Simulation summary

According to detailed balance with unit sticking on rev-vdW-DF2, CH3CH2NHCH3 adsorbed on Ni(111) (remark: this method missed its lab check on binding energies) has a common logarithm of the desorption rate coefficient k_des in s⁻¹ at 200 °C of 5.4, a common logarithm of the desorption rate coefficient k_des in s⁻¹ at 300 °C of 7.4 and a common logarithm of the desorption rate coefficient k_des in s⁻¹ at 400 °C of 8.8.

According to r²SCAN, sulfur adsorption system on bcc molybdenum (211) with one adsorbed atom per cell (surface cell area 146 Å²) has a d(Mo–S), mean over bonds between added atoms and substrate of 2.53 Å.